Simulation summary

| Crystal | System | Method | Remark | Result |
|---|---|---|---|---|
| the (10-11)[1-210] symmetric tilt grain boundary in hcp Re | - | PBEsol + Landauer transport | the same calculation in r2SCAN missed its lab check | specific resistance (resistance × area) 0.608 fΩ m²; R̄ 43.1 %; Landauer conductance per unit area 0.7090 ×10¹⁵ S/m² |
| asymmetric 35.4° grain boundary (1 -4 1)/(-11 -4 5) (Σ27) in fcc Rh | - | LAK + Landauer transport | the same calculation in r2SCAN missed its lab check | specific resistance (resistance × area) 0.432 fΩ m²; mean probability of electron backscattering into the (1 4̄ 1) grain for incidence from that grain 50.9 %; mean probability of electron backscattering into the (1̄1 4̄ 5) grain for incidence from that grain 50.5 %; Landauer conductance per unit area 1.173 ×10¹⁵ S/m² |
| C11b MoSi2(110) / 4 atomic planes of hcp Ti(0001) / C11b MoSi2(110) junction | layers given from bottom to top, coincidence supercell of 3:7:3 surface cells, strain ≤ 0.6%, close-packed directions rotated by 19° then 19° from one crystal to the next | PBEsol + Landauer transport | the same calculation in r2SCAN missed its lab check on sharp joins of pure metals; an idealized interface; sensitive to the cell, as the crystal has few channels | specific resistance (resistance × area) 20.9 fΩ m²; R̄ 71.3 %; Landauer conductance per unit area 0.03404 ×10¹⁵ S/m² |
| asymmetric 61.9° grain boundary (1 -5 5)/(-7 -1 1) (Σ17) in CsCl-type RhAl | - | r2SCAN + Landauer transport | this method missed its lab check on pure metals' clean boundaries; a form of nearly equal energy has another resistance | specific resistance (resistance × area) 6.18 fΩ m²; mean probability of electron backscattering into the (1 5̄ 5) grain for incidence from that grain 71.6 %; mean probability of electron backscattering into the (7̄ 1̄ 1) grain for incidence from that grain 74.5 %; Landauer conductance per unit area 0.1183 ×10¹⁵ S/m² |
| Σ3 (110)/(114)[1-10] asymmetric tilt grain boundary in rock-salt TaC | - | PBEsol + spin-orbit coupling + Landauer transport | the same calculation in r2SCAN missed its lab check on pure metals' clean boundaries | specific resistance (resistance × area) 1.59 fΩ m²; mean probability of electron backscattering into the (110) grain for incidence from that grain 63.2 %; mean probability of electron backscattering into the (114) grain for incidence from that grain 61.8 %; Landauer conductance per unit area 0.3935 ×10¹⁵ S/m² |
| the asymmetric 27.8° grain boundary (2 -8 7)/(-10 4 1) (Σ13) in fcc Cu | - | PBEsol + Landauer transport | the same calculation in r2SCAN missed its lab check | specific resistance (resistance × area) 0.174 fΩ m²; mean probability of electron backscattering into the (2 8̄ 7) grain for incidence from that grain 17.4 %; mean probability of electron backscattering into the (1̄0 4 1) grain for incidence from that grain 16.1 %; Landauer conductance per unit area 0.9625 ×10¹⁵ S/m² |
| hcp–bcc heterophase boundary joining Re(0001) to Mo(110) | bottom-to-top order, 15:14 surface-cell match, maximum strain 0.7%, 11° twist between close-packed rows of successive crystals | PBEsol + Landauer transport | the same calculation in r2SCAN missed its lab check; an idealized interface | specific resistance (resistance × area) 0.768 fΩ m²; mean probability of electron backscattering into the lower Re for incidence from that side 57.2 %; average electron reflection coefficient, incident from the top Mo 44.6 %; Landauer conductance per unit area 0.6628 ×10¹⁵ S/m² |
| Σ49 (853)[-111] symmetric tilt grain boundary in bcc W | - | r2SCAN + Landauer transport | this method missed its lab check; may not be converged | specific resistance (resistance × area) 1.25 fΩ m²; R̄ 51.0 %; Landauer conductance per unit area 0.4079 ×10¹⁵ S/m² |
| the hcp Ru(0001) / fcc Ir(111) junction | listed from the bottom up, strained by up to 0.3%, each crystal's close-packed rows turned from the last one's by 22° | PBEsol + Landauer transport | the same calculation in r2SCAN missed its lab check; an idealized interface | specific resistance (resistance × area) 0.658 fΩ m²; mean probability of electron backscattering into the lower Ru for incidence from that side 50.7 %; average electron reflection coefficient, incident from the top Ir 57.3 %; Landauer conductance per unit area 0.8209 ×10¹⁵ S/m² |
| (101̄1) symmetric tilt grain boundary about the [12̄10] axis in hcp Ru | - | LAK + Landauer transport | the same calculation in r2SCAN missed its lab check | specific resistance (resistance × area) 0.287 fΩ m²; R̄ 31.8 %; Landauer conductance per unit area 1.109 ×10¹⁵ S/m² |
| the Σ33 (714)[11-2] symmetric tilt grain boundary in bcc Ta | - | r2SCAN + Landauer transport | this method missed its lab check | specific resistance (resistance × area) 1.07 fΩ m²; R̄ 64.9 %; Landauer conductance per unit area 0.6079 ×10¹⁵ S/m² |
| Σ3 (55-1)/(117)[1-10] asymmetric tilt grain boundary in rock-salt TiC | - | r2SCAN + Landauer transport | this method missed its lab check on pure metals' clean boundaries | specific resistance (resistance × area) 19.8 fΩ m²; mean probability of electron backscattering into the (551̄) grain for incidence from that grain 86.5 %; mean probability of electron backscattering into the (117) grain for incidence from that grain 85.9 %; Landauer conductance per unit area 0.04358 ×10¹⁵ S/m² |
| (410) symmetrical tilt boundary (Σ = 17, [001] axis) in f.c.c. Ir | - | PBEsol + spin-orbit coupling + Landauer transport | the same calculation in r2SCAN missed its lab check | specific resistance (resistance × area) 0.659 fΩ m²; R̄ 56.1 %; Landauer conductance per unit area 0.8513 ×10¹⁵ S/m² |
| Σ17 (530)[001] symmetric tilt grain boundary in CsCl-type IrAl | - | r2SCAN + Landauer transport | this method missed its lab check on pure metals' clean boundaries; may not be converged | specific resistance (resistance × area) 9.35 fΩ m²; R̄ 74.4 %; Landauer conductance per unit area 0.07959 ×10¹⁵ S/m² |
| (311) twin boundary of C54-structured TiSi₂ | with a the shortest axis and c the longest | LAK + Landauer transport | the same calculation in r2SCAN missed its lab check on pure metals' clean boundaries | specific resistance (resistance × area) 1.77 fΩ m²; R̄ 54.1 %; Landauer conductance per unit area 0.3059 ×10¹⁵ S/m² |
| bcc W(110) / 4 atomic planes of hcp Ti(0001) / fcc Cu(111) junction | layers given from bottom to top, coincidence supercell of 10:9:12 surface cells, strain ≤ 2.2%, close-packed directions rotated by 0° then 29° from one crystal to the next | LAK + Landauer transport | the same calculation in r2SCAN missed its lab check on sharp joins of pure metals; an idealized interface | specific resistance (resistance × area) 7.07 fΩ m²; mean probability of electron backscattering into the lower W for incidence from that side 83.5 %; average electron reflection coefficient, incident from the top Cu 89.0 %; Landauer conductance per unit area 0.1220 ×10¹⁵ S/m² |
| Σ9 (111)/(-1-15)[1-10] asymmetric tilt grain boundary in rock-salt HfN | - | r2SCAN + Landauer transport | this method missed its lab check on pure metals' clean boundaries; a lower structure may exist; may not be converged | specific resistance (resistance × area) 1.85 fΩ m²; mean probability of electron backscattering into the (111) grain for incidence from that grain 69.1 %; mean probability of electron backscattering into the (1̄1̄5) grain for incidence from that grain 66.6 %; Landauer conductance per unit area 0.3666 ×10¹⁵ S/m² |
| fcc Cu(111) / D022 Al3V(112) junction | bottom-to-top order, 19:4 surface-cell match, maximum strain 2%, 23° twist between close-packed rows of successive crystals | r2SCAN + Landauer transport | this method missed its lab check on sharp joins of pure metals; an idealized interface; sensitive to the cell, as the crystal has few channels | specific resistance (resistance × area) 17.9 fΩ m²; mean probability of electron backscattering into the lower Cu for incidence from that side 96.3 %; mean electron reflection probability for incidence from the upper Al₃V 51.1 %; Landauer conductance per unit area 0.04116 ×10¹⁵ S/m² |
| CsCl-type OsAl (1 2 1) planar fault (initial APB vector 1/2[1 1̄ 1], final vector ≈ [0.62 -0.62 0.62]) | - | LAK + Landauer transport | the same calculation in r2SCAN missed its lab check on pure metals' clean boundaries; it slid to another displacement vector as it relaxed | specific resistance (resistance × area) 1.40 fΩ m²; R̄ 65.4 %; Landauer conductance per unit area 0.4672 ×10¹⁵ S/m² |
| bcc Mo(110) / δ-Ni2Si(010) junction | bottom-to-top order, 9:2 surface-cell match, maximum strain 2.4%, 6° twist between close-packed rows of successive crystals | PBEsol + Landauer transport | the same calculation in r2SCAN missed its lab check on sharp joins of pure metals; an idealized interface | specific resistance (resistance × area) 1.76 fΩ m²; mean probability of electron backscattering into the lower Mo for incidence from that side 70.2 %; mean electron reflection probability for incidence from the upper Ni₂Si 51.6 %; Landauer conductance per unit area 0.3461 ×10¹⁵ S/m² |
| Σ21 (541)[-111] symmetric tilt grain boundary in bcc Nb | - | r2SCAN + Landauer transport | this method missed its lab check | specific resistance (resistance × area) 0.522 fΩ m²; R̄ 49.4 %; Landauer conductance per unit area 0.9466 ×10¹⁵ S/m² |
| stack of fcc rhodium (111) topped by C40-phase TaSi₂ (0001) | bottom → top, 3:1 surface cells, ε_max = 1.3%, close-packed rows ∥ | r2SCAN + Landauer transport | this method missed its lab check on sharp joins of pure metals; an idealized interface; it has moments that may be an artifact | specific resistance (resistance × area) 2.34 fΩ m²; mean probability of electron backscattering into the lower Rh for incidence from that side 88.6 %; mean electron reflection probability for incidence from the upper TaSi₂ 27.7 %; Landauer conductance per unit area 0.2483 ×10¹⁵ S/m² |
| 56-degree asymmetric boundary where the (1̄ 1 1̄0) face of one C11b WSi₂ grain meets the (1 0 1) face of another | - | r2SCAN + Landauer transport | this method missed its lab check on pure metals' clean boundaries; a lower structure may exist; sensitive to the cell, as the crystal has few channels | specific resistance (resistance × area) 14.0 fΩ m²; mean probability of electron backscattering into the (1̄ 1 1̄0) grain for incidence from that grain 67.9 %; mean probability of electron backscattering into the (1 0 1) grain for incidence from that grain 67.0 %; Landauer conductance per unit area 0.04803 ×10¹⁵ S/m² |
| Σ3 asymmetric tilt grain boundary with (445̄) and (2̄2̄7) boundary planes about the [11̄0] axis in CsCl-type RuAl | - | LAK + Landauer transport | the same calculation in r2SCAN missed its lab check on pure metals' clean boundaries | specific resistance (resistance × area) 1.66 fΩ m²; mean probability of electron backscattering into the (445̄) grain for incidence from that grain 70.0 %; mean probability of electron backscattering into the (2̄2̄7) grain for incidence from that grain 68.4 %; Landauer conductance per unit area 0.4169 ×10¹⁵ S/m² |
| Σ3 (441)/(225)[1-10] asymmetric tilt grain boundary in rock-salt TiN | - | r2SCAN + Landauer transport | this method missed its lab check on pure metals' clean boundaries; may not be converged | specific resistance (resistance × area) 1.11 fΩ m²; mean probability of electron backscattering into the (441) grain for incidence from that grain 58.8 %; mean probability of electron backscattering into the (225) grain for incidence from that grain 58.1 %; Landauer conductance per unit area 0.5270 ×10¹⁵ S/m² |
| melt-quenched W₂C film of about 10 Å thickness between two fcc Ir(111) crystals | mean of 3 small samples, listed from the bottom up, close-packed rows parallel, the two leads aligned | r2SCAN + Landauer transport | this method missed its lab check on sharp joins of pure metals; a learned potential made the glass | specific resistance (resistance × area) 2.61 fΩ m² |
| Σ35 (513)[11-2] symmetric tilt grain boundary in CsCl-type NiAl | - | r2SCAN + Landauer transport | this method missed its lab check on pure metals' clean boundaries | specific resistance (resistance × area) 0.744 fΩ m²; R̄ 43.4 %; Landauer conductance per unit area 0.5834 ×10¹⁵ S/m² |
| asymmetric 61.9° grain boundary (1 -5 5)/(-7 -1 1) (Σ17) in fluorite NiSi2 | - | r2SCAN + Landauer transport | this method missed its lab check on pure metals' clean boundaries | specific resistance (resistance × area) 3.83 fΩ m²; mean probability of electron backscattering into the (1 5̄ 5) grain for incidence from that grain 67.7 %; mean probability of electron backscattering into the (7̄ 1̄ 1) grain for incidence from that grain 66.4 %; Landauer conductance per unit area 0.1751 ×10¹⁵ S/m² |
| the asymmetric 51.7° grain boundary (6 -8 5)/(2 0 -1) (Σ25) in bcc Mo | - | r2SCAN + Landauer transport | this method missed its lab check | specific resistance (resistance × area) 0.955 fΩ m²; mean probability of electron backscattering into the (6 8̄ 5) grain for incidence from that grain 53.3 %; mean probability of electron backscattering into the (2 0 1̄) grain for incidence from that grain 53.5 %; Landauer conductance per unit area 0.5590 ×10¹⁵ S/m² |
| bcc Mo(110) / Os2Al3-type Os2Al3(110) junction | bottom-to-top order, 13:3 surface-cell match, maximum strain 1.9%, 2° twist between close-packed rows of successive crystals | PBEsol + spin-orbit coupling + Landauer transport | the same calculation in r2SCAN missed its lab check on sharp joins of pure metals; an idealized interface | specific resistance (resistance × area) 2.62 fΩ m²; mean probability of electron backscattering into the lower Mo for incidence from that side 78.5 %; mean electron reflection probability for incidence from the upper Os₂Al₃ 53.1 %; Landauer conductance per unit area 0.2515 ×10¹⁵ S/m² |
| fcc Al(111) / Al-terminated θ-CuAl2(110) junction | bottom → top, 3:1 surface cells, ε_max = 1%, close-packed rows ∥ | r2SCAN + Landauer transport | this method missed its lab check on sharp joins of pure metals; an idealized interface | specific resistance (resistance × area) 0.650 fΩ m²; mean probability of electron backscattering into the lower Al for incidence from that side 54.7 %; mean electron reflection probability for incidence from the upper CuAl₂ 28.5 %; Landauer conductance per unit area 0.6393 ×10¹⁵ S/m² |
| Σ67 (337)[1-10] symmetric tilt grain boundary in fcc Au | - | PBEsol + Landauer transport | the same calculation in r2SCAN missed its lab check; a lower structure may exist; may depend on the cell's size; the boundary changed form in its last relaxation | specific resistance (resistance × area) 0.114 fΩ m²; R̄ 9.01 %; Landauer conductance per unit area 0.7924 ×10¹⁵ S/m² |